When the band of the Si-O stretch of OH bonded to Si (mixed with the bend of OH bonded to Si; motion of the slab's own bonds; the lower in wavenumber of 2 such; one mode per cell) at the reacting site after the step O-H* + MoOCl4 → O-MoOCl3* + HCl on hydroxylated (101) face of α-cristobalite SiO<sub>2</sub> with 4.9 OH nm⁻² present as single silanols (1.6 nm² cell) is calculated with DFT-PBEsol (remark: the product may have lower forms), the mean internuclear distance r of the bonds taking part in the stretch is 1.643 Å.

We ran r²SCAN+rVV10 on the band of the Si-N stretch of NH2 bonded to Si (mixed with the motion of the slab's own bonds; one mode per cell) at the reacting site after the step N-H* + Hf(NEtMe)4 → N-Hf(NEtMe)3* + HNEtMe on β-Si<sub>3</sub>N<sub>4</sub>(0001) (NH<sub>2</sub>: 6.0 nm⁻², NH: 6.0 nm⁻²) (1.5 nm² cell) (remark: the product may have lower forms) and found that its mean internuclear distance r of the bonds taking part in the stretch is 1.713 Å, its Cartesian IFC between the bonded atoms in the bond direction is 21.6 eV/Å² and its contribution of the assigned motion to the band is 49 %.